First-principles data

Calculations on Ge2Bi2Te5 (Cm) with HSE06@PBE yield a computed Eg^dir of 0.524 eV.

Calculations on a nanosheet of Li4OI2 (biaxial strain ε∥ = +2.25%) with PBEsol yield a computed Eg^dir of 4.455 eV.